intermetallic TiMo4Al [C2/m, No. 12] (+0.75% uniaxial deformation along [001]) was studied in r2SCAN, where its d_max from Mo to its first coordination shell equals 3.261 Å and its mean lateral strain ε_lat equals -0.216 %.

niobium tungsten molybdenum selenide (NbWMoSe6) [Cm, No. 8] (at p = 1 GPa) was studied in r²SCAN+D3(BJ), where its d_max from Mo to its first coordination shell equals 2.540 Å and its volumetric change equals -2.126 %.

intermetallic MoRu2Al6 [Fmmm, No. 69] (biaxially strained by -0.5% in the (001) plane) was studied in r2SCAN, where its d_max from Mo to its first coordination shell equals 3.191 Å and its out-of-plane strain ε_⊥ for the (001) orientation equals 0.388 %.

Within r2SCAN, intermetallic MoCo5 [Cmmm, No. 65] (biaxially strained by -1.5% in the (100) plane) is found to have a d_max from Mo to its first coordination shell of 2.577 Å and an out-of-plane strain ε_⊥ for the (100) orientation of 1.796 %.

tungsten titanium molybdenum telluride (WTiMo2Te8) [Imm2, No. 44] (-2.4% uniaxial deformation along [010]) was studied in r²SCAN+rVV10, where its d_max from Mo to its first coordination shell equals 2.736 Å and its mean lateral strain ε_lat equals 0.283 %.

Within r2SCAN, MoWCo4Ni2 [Cmmm] is found to have a d_max from Mo to its first coordination shell of 2.552 Å.

Within r2SCAN, intermetallic Nb3Mo13 [Amm2, No. 38] (at p = 10 GPa) is found to have a d_max from Mo to its first coordination shell of 2.738 Å and a volumetric change of -3.619 %.

TaMo3Se6Te2 [Cm, No. 8] (-1% uniaxial deformation along [100]) was studied in r²SCAN+D3(BJ), where its d_max from Mo to its first coordination shell equals 2.725 Å and its mean lateral strain ε_lat equals 0.128 %.

titanium molybdenum rhenium sulfide (TiMoReS6) [Cm, No. 8] (+3.6% uniaxial deformation along [100]) was studied in r²SCAN+D3(BJ), where its d_max from Mo to its first coordination shell equals 2.402 Å and its mean lateral strain ε_lat equals -0.978 %.

Within r2SCAN, molybdenum arsenide (MoAs2) [C2/m, No. 12] (biaxially strained by -1% in the (010) plane) is found to have a d_max from Mo to its first coordination shell of 3.351 Å and an out-of-plane strain ε_⊥ for the (010) orientation of 0.727 %.

Within r2SCAN, intermetallic NbWMo [C2/m, No. 12] (at p = 4 GPa) is found to have a d_max from Mo to its first coordination shell of 2.772 Å and a volumetric change of -1.508 %.

TiAlMo12 [P2/m] (at 3 GPa) was studied in r2SCAN, where its d_max from Mo to its first coordination shell equals 3.159 Å and its volumetric change equals -1.192 %.